Simulation summary

Q: What does PBEsol ΔSCF on r2SCAN+rVV10 geometries give for a surface Ir atom (bonded to 9 Ir, and to I of the adsorbate; level with the adsorbate-free surface's top heavy atom; one of 6 alike) beside reacted TiI4 (split into I2Ti (on Ir) and 2 × I (on Ir)) on bare (111)-oriented iridium surface (adsorbate coverage of 0.98 per nm²) (remark: its lab check passed, but had no case like this; other products may be lower)?
A: The core-level Ir 4f7/2 binding energy (from the Fermi level, calibrated to one measured line) is 60.46 eV and the core-level Ir 4f7/2 binding-energy shift (relative to the substrate's own line) is -0.35 eV.